Simulation summary

Within r2SCAN-D4/SMD//B3LYP-D4 with no outer waters, the aqueous conversion of [VO(C2O4)(OH)(H2O)2] (distorted octahedral, singlet, ligand bound by 2 carboxyl O) to [VO2(C2HO4)(H2O)2] (octahedral, singlet, ligand bound by 2 carboxyl O, protonated at carboxyl O) (balanced by liquid water; ligand, in any protonation state: oxalate) (remark: not checked against measurements) is found to have a standard Gibbs energy change at 25 °C of 22.3 kJ/mol.
the aqueous conversion of [Al(C3H2O4)(H2O)4]⁺ (octahedral, singlet, ligand bound by 2 carboxyl O) to [Al(C3H3O4)(OH)(H2O)4]⁺ (octahedral, singlet, ligand bound by 1 carboxyl O, protonated at carboxyl O) (balanced by liquid water; ligand, in any protonation state: malonate) was studied in PBE0-D3(BJ)/SMD//B3LYP-D4 with no outer waters (remark: not checked against measurements), where its standard Gibbs energy change at 25 °C equals 35.1 kJ/mol.
Within PBE0-D3(BJ)/SMD//B3LYP-D4 with no outer waters, the aqueous conversion of [Ru(C3H2O4)2(H2O)2]⁻ (octahedral, doublet, ligand bound by 4 carboxyl O) to [Ru(C3H2O4)(C3H3O4)(OH)(H2O)2]⁻ (octahedral, doublet, ligand bound by 3 carboxyl O, protonated at carboxyl O) (balanced by liquid water; ligand, in any protonation state: malonate) (remark: not checked against measurements) is found to have a standard Gibbs energy change at 25 °C of 24.8 kJ/mol.
Within r2SCAN-D4/SMD//B3LYP-D4 with no outer waters, the aqueous conversion of [In(C3H5O3)(H2O)4]²⁺ (octahedral, singlet, ligand bound by 1 alcohol OH and 1 carboxyl O, protonated at coordinated alcohol O) to [In(C3H5O3)(H2O)5]²⁺ (pentagonal bipyramidal, singlet, ligand bound by 2 carboxyl O, protonated at alcohol O) (balanced by liquid water; ligand, in any protonation state: L-lactate) (remark: not checked against measurements) is found to have a standard Gibbs energy change at 25 °C of -6.0 kJ/mol.
Within PBE0-D3(BJ)/SMD//B3LYP-D4 with no outer waters, the aqueous conversion of [MoF2(OH)2(H2O)2] (distorted octahedral, triplet) to [MoF2(OH)2(H2O)] (trigonal bipyramidal, triplet) (water in the balanced reaction taken as liquid) (remark: not checked against measurements) is found to have a standard Gibbs energy change at 25 °C of 1.1 kJ/mol.
the aqueous conversion of [RuF(OH)4(H2O)]²⁻ (octahedral, doublet) to [RuF(OH)4]²⁻ (square pyramidal, quartet) (water in the balanced reaction taken as liquid) was studied in LC-ωPBE-D3(BJ)/SMD//B3LYP-D4 with no outer waters (remark: not checked against measurements), where its standard Gibbs energy change at 25 °C equals 20.3 kJ/mol.
the aqueous conversion of [Al(C6H4O2)(H2O)4]⁺ (octahedral, singlet, ligand bound by 2 phenolic O) to [Al(C6H5O2)(OH)(H2O)4]⁺ (octahedral, singlet, ligand bound by 1 phenolic O, protonated at phenolic O) (balanced by liquid water; ligand, in any protonation state: catecholate) was studied in r2SCAN-D4/SMD//B3LYP-D4 with no outer waters (remark: not checked against measurements), where its standard Gibbs energy change at 25 °C equals 32.7 kJ/mol.
Within r2SCAN-D4/SMD//B3LYP-D4 with no outer waters, the aqueous conversion of [Ge(C3H2O4)2(H2O)2] (octahedral, singlet, ligand bound by 4 carboxyl O) to [Ge(C3H2O4)(C3H3O4)(OH)(H2O)2] (octahedral, singlet, ligand bound by 3 carboxyl O, protonated at carboxyl O) (balanced by liquid water; ligand, in any protonation state: malonate) (remark: not checked against measurements) is found to have a standard Gibbs energy change at 25 °C of 2.4 kJ/mol.
the aqueous conversion of [Hf(C3H2O4)2(H2O)3] (distorted pentagonal bipyramidal, singlet, ligand bound by 4 carboxyl O) to [Hf(C3H2O4)(C3H3O4)(OH)(H2O)3] (pentagonal bipyramidal, singlet, ligand bound by 3 carboxyl O, protonated at carboxyl O) (balanced by liquid water; ligand, in any protonation state: malonate) was studied in LC-ωPBE-D3(BJ)/SMD//B3LYP-D4 with no outer waters (remark: not checked against measurements), where its standard Gibbs energy change at 25 °C equals 15.2 kJ/mol.
the aqueous conversion of [Cu(C3H5O3)(H2O)4]⁺ (octahedral, doublet, ligand bound by 1 alcohol OH and 1 carboxyl O, protonated at coordinated alcohol O) to [Cu(C3H5O3)(H2O)3]⁺ (square pyramidal, doublet, ligand bound by 1 alcohol OH and 1 carboxyl O, protonated at coordinated alcohol O) (balanced by liquid water; ligand, in any protonation state: L-lactate) was studied in LC-ωPBE-D3(BJ)/SMD//B3LYP-D4 with no outer waters (remark: not checked against measurements), where its standard Gibbs energy change at 25 °C equals -4.7 kJ/mol.
the aqueous conversion of [Ni(CO3)(H2O)4] (distorted octahedral, triplet, ligand bound by 2 O) to [Ni(CO3)(H2O)5] (octahedral, triplet, ligand bound by 1 O) (balanced by liquid water; ligand, in any protonation state: carbonate) was studied in PBE0-D3(BJ)/SMD//B3LYP-D4 with no outer waters (remark: not checked against measurements), where its standard Gibbs energy change at 25 °C equals 9.6 kJ/mol.
the aqueous conversion of [La(NO3)(H2O)7]²⁺ (square antiprismatic, singlet, ligand bound by 1 O) to [La(NO3)(H2O)6]²⁺ (dodecahedral, singlet, ligand bound by 2 O) (balanced by liquid water; ligand, in any protonation state: nitrate) was studied in PBE0-D3(BJ)/SMD//B3LYP-D4 with no outer waters (remark: not checked against measurements), where its standard Gibbs energy change at 25 °C equals -7.0 kJ/mol.